## Ag<sub>3</sub>Ir<sub>2</sub>Sc<sub>3</sub> in #189
r²SCAN+SOC results
density of states within about 0.2 eV of the Fermi level: 0.437 states/eV per atom

## rock-salt ScP
AM05 results
density of states within about 0.2 eV of the Fermi level: 0.132 states/eV per atom

## L12 Al<sub>3</sub>Y
DFT-LDA results
density of states within about 0.2 eV of the Fermi level: 0.295 states/eV per atom
mean Fermi velocity: 8.291 10⁵ m/s

## ZrSc<sub>2</sub>Hg in #123, at the lattice parameters of MgSc<sub>2</sub>Zr
HSE06 hybrid DFT results
density of states within about 0.2 eV of the Fermi level: 0.538 states/eV per atom
mean Fermi velocity: 4.213 10⁵ m/s

## Al<sub>4</sub>Pd<sub>5</sub>Hf in #123
DFT-LDA results
density of states within about 0.2 eV of the Fermi level: 0.506 states/eV per atom

## tetragonal SrFeHgGa2 in #123
WC results
remark: not the ground state; doubtful
density of states within about 0.2 eV of the Fermi level: 0.450 states/eV per atom

## PtAg<sub>9</sub> in #47
r²SCAN+SOC results
remark: doubtful: the k-mesh, or the interpolation on it, may be too coarse
density of states within about 0.2 eV of the Fermi level: 0.307 states/eV per atom

## Ag<sub>2</sub>BaAs<sub>2</sub> in #139
SCAN results
density of states within about 0.2 eV of the Fermi level: 0.367 states/eV per atom

## CdAg<sub>4</sub>Sc<sub>5</sub> in #123
r²SCAN-L results
density of states within about 0.2 eV of the Fermi level: 0.859 states/eV per atom

## BiCo<sub>2</sub>MgO<sub>6</sub> in #146, pressurized to 4 GPa
r2SCAN meta-GGA results
density of states within about 0.2 eV of the Fermi level: 0.373 states/eV per atom

## Al<sub>5</sub>RhCo in #160
r2SCAN meta-GGA results
density of states within about 0.2 eV of the Fermi level: 0.410 states/eV per atom
spin polarisation near the Fermi level: -19.37 %
largest spin moment on one atom: 1.015 μB

## W<sub>3</sub>Ti<sub>2</sub>Ta<sub>3</sub> in #71, +1.6% [001] uniaxial strain, lateral dimensions fixed
OFR2 results
density of states within about 0.2 eV of the Fermi level: 1.043 states/eV per atom